First-principles data

[HSE06 hybrid DFT] regular Si-Si bond with added O near the interface of SiO2 on Si0.75Ge0.25(001) strained to Si, at a depth of 1.6 Å in the Si0.75Ge0.25 from interface 1 (remark: one site in one model; not checked against measurements): passivation reaction energy (negative if exothermic) exchanging atoms with O2 molecules (Fermi level at mid-gap of Si0.75Ge0.25) = -4.29 eV, passivation reaction energy (negative if exothermic) from H2O, releasing H2 (Fermi level at mid-gap of Si0.75Ge0.25) = -1.68 eV